HSE06 run on Sn3Ge5Se3Te5 (Pm), neutral vacancy on the Te sublattice (V_Te) (site 5 of 5), 32-atom supercell, referenced to the pure elements (remark: doubtful: it includes the strain energy of another functional's geometry) finished: formation energy E_f = 1.1 eV
PBEsol run on La7Ni16 (Fmm2), Pt substituting for Ni (6-fold site), 1 in 32 finished: average DOS within approximately ±0.4 eV of the Fermi level = 0.637 states/eV per atom
rMS-RPBEl run on Hg2ZnS3 (Cmc2_1) finished: hole eff. mass (directional harmonic avg.) = 0.190 m_e
PBEsol run on In5As4Sb (Imm2) finished: atomic volume = 29 Å³/atom
r²SCAN run on pyrochlore In2Ge2O7, substitutional Co impurity at the In site (Co_In), 1 in every 8 substituted finished: calculated HOMO-LUMO gap = 0.419 eV
optPBE-vdW run on Au3In4Sn2 (P-3m1), substitutional Al impurity at the Sn site (Al_Sn), 1 in every 8 substituted finished: average DOS within approximately ±0.4 eV of the Fermi level = 0.345 states/eV per atom
LDA run on Mg2LaZnP3 (P6_3/mmc), substitutional Sb impurity at the P site (Sb_P) (3-fold site), 1 in every 18 substituted finished: calculated largest energy gap near the Fermi level = 0.504 eV, calculated HOMO-LUMO gap = 0.504 eV
HSE06 run on Rb5NaO2Te (P4/mmm), substitutional As impurity at the Te site (As_Te), 1 in every 4 substituted finished: calculated largest energy gap near the Fermi level = 1.187 eV, calculated HOMO-LUMO gap = 1.187 eV, total magnetic moment per cell = 1 μB, maximum local spin moment = 0.336 μB
optB86b-vdW run on Ni2AgTe3 (P-3m1) finished: average DOS within approximately ±0.4 eV of the Fermi level = 0.381 states/eV per atom
PBEsol run on Ru4NiAl5 (P4/mmm) finished: average DOS within approximately ±0.2 eV of the Fermi level = 0.629 states/eV per atom, G_Hill = 109.0 GPa, Hill Young's modulus EH = 278.5 GPa, elastic stiffness c11 = 316.0 GPa, elastic stiffness c12 = 157.7 GPa, elastic stiffness c13 = 147.9 GPa
PBEsol run on YRhNiB2C (I-4m2), (100) surface, 3.6 Å film finished: work function Φ = 4.2 eV
r2SCAN+SOC run on NbSi7C8 (P-4m2) finished: average DOS within approximately ±0.4 eV of the Fermi level = 0.263 states/eV per atom
PBEsol run on CdSnWO6 (P4_2nm), (100) slab, slab thickness = 4.8 Å finished: surface energy σ = 0.8 J/m2
HSE06 run on Sc7Te (Cmcm), substitutional I impurity at the Te site (I_Te), 1 in every 4 substituted (remark: doubtful: it includes the strain energy of another functional's geometry) finished: energy of substitution = 1.3 eV
PBEsol run on Zr8NO2 (P-3m1), (10-10) slab, slab thickness = 17.5 Å finished: surface energy σ = 1.6 J/m2
HISS run on RhAsTe, (001)-oriented film, thickness ~12 Å, P replacing the outermost As atoms finished: calculated electronic band gap = 0.7 eV
TM run on Nb4InGaC2 (P-6m2), neutral C vacancy, 32-atom cell, from the pure elements (remark: doubtful: it includes the strain energy of another functional's geometry) finished: formation energy E_f = 2.8 eV
r²SCAN run on Nb2IrAl3 (P63/mmc), (10-10) surface, 13.4 Å film finished: calculated electronic band gap = 0.0 eV
SevenNet-l3i5 (machine-learned potential) run on LaRuSi2 (P2_1/m), substitutional Ba impurity at the La site (Ba_La), 1 in every 8 substituted finished: energy of substitution = 1.6 eV
PBEsol run on Ca4Mg5Sc (P4/mmm), (110) slab, slab thickness = 8.0 Å finished: work function Φ = 3.2 eV
r²SCAN run on Pt8Al (I4/mmm), (100) slab, slab thickness = 16.5 Å finished: average nearest-neighbor distance ⟨dNN⟩ = 2.692 Å, slab thickness d between the centres of the outermost atoms = 15.06 Å, minimum interatomic distance = 2.644 Å
AM05 run on Nb6PdGa (Pm-3), substitutional Si impurity at the Ga site (Si_Ga), 1 in every 4 substituted finished: average DOS within approximately ±0.4 eV of the Fermi level = 1.203 states/eV per atom
r²SCAN run on fluorite-type PtSn2, substitutional Au impurity at the Pt site (Au_Pt), 1 in every 8 substituted finished: energy of substitution = 1.3 eV
r²SCAN run on TiV3C2P2 (P3m1), neutral N interstitial, 32-atom cell finished: average DOS within approximately ±0.4 eV of the Fermi level = 0.423 states/eV per atom